Simulation summary

At the DFT-r2SCAN level, Au2Th [No. 191] shows a bulk modulus K of 116 GPa.

At the DFT-r2SCAN level, AlSi2Y5 [No. 140] shows a bulk modulus K of 59 GPa.

At the DFT-r2SCAN level, Os2U [No. 194] shows a bulk modulus K of 229 GPa.

According to DFT-r2SCAN, CMg2Rh6 [No. 225] has a bulk modulus K of 210 GPa.

According to DFT-r2SCAN, Co2InTi3 [No. 123] has a bulk modulus K of 130 GPa.

According to DFT-r2SCAN, Ba3BiO9Sn2 [No. 164] has a bulk modulus K of 143 GPa.

According to DFT-r2SCAN, Hf2Rh3Sn2 [R3m] has a bulk modulus K of 170 GPa.

At the r²SCAN+rVV10 level, C4H9NaO7 [P-1] shows a bulk modulus K of 23 GPa.

According to DFT-r2SCAN, MgPt9Zn2 [No. 123] has a bulk modulus K of 225 GPa.

At the DFT-r2SCAN level, Nb2RuZn3 [No. 194] shows a bulk modulus K of 176 GPa.

According to DFT-r2SCAN, Bi3CuO6 [No. 10] has a bulk modulus K of 93 GPa.

At the DFT-r2SCAN level, TiZn2Al5 [C2/m] shows a bulk modulus K of 81 GPa.

At the DFT-r2SCAN level, AsSeTm [No. 62] shows a bulk modulus K of 84 GPa.

At the DFT-r2SCAN level, AlPd6V [No. 123] shows a bulk modulus K of 185 GPa.

At the DFT-r2SCAN level, Sc4ZnGa3 [R-3m] shows a bulk modulus K of 84 GPa.

According to DFT-r2SCAN, Ca11O24Re4 [No. 80] has a bulk modulus K of 100 GPa.